First-principles data

fcc Cu Σ9 (114)[1-10] symmetrical tilt grain boundary containing Ni, solute in place of Cu, solute density per area 0.92 nm⁻² | r²SCAN (remark: a lower structure may exist; the solute's site lies off the boundary plane) | minimum Ni-Cu distance: 2.42 Å | Bader charge qB of the Ni impurity: -0.09 e | solute-induced expansion normal to the boundary (relative to the clean boundary): 0.00 Å